DFT results

- rutile germanium dioxide, boron at an interstitial site (B_{i}): DFT (r2SCAN) d_min(B–O), q = +3 1.49 angstrom, d_min(B–O), q = +1 1.46 angstrom